monoclinic ordered Cd$_{0.75}$Hg$_{0.25}$S$_{0.75}$Se$_{0.25}$ [Cm] by r2SCAN+D4 (remark: doubtful: it includes the strain energy of another functional's geometry) -> energy of formation -0.68 eV per atom
rhombohedral CoAuSn$_{6}$ [R-3], Fe-for-Co substitution, 1 in 4 by r²SCAN -> lattice constant a 6.422 Å, lattice constant c 16.26 Å, mean distance from the doped site to its 6 nearest neighbours 2.612 Å, change in volume per atom 1.034 %
(100) tetragonal BaZrIr surface [P4/nmm], 7.0 Å film by optB88-vdW -> density of states within about 0.2 eV of the Fermi level 1.502 states/eV per atom
monoclinic Rb$_{2}$AcYSe$_{4}$ [P2/m], As-for-Se substitution (next to 2 Ac, 3 Rb and 1 Y), 1 in 16 by r²SCAN -> lattice constant a 7.685 Å, lattice constant b 4.396 Å, lattice constant c 8.398 Å, mean distance from the doped site to its 6 nearest neighbours 3.279 Å, change in volume per atom 0.288 %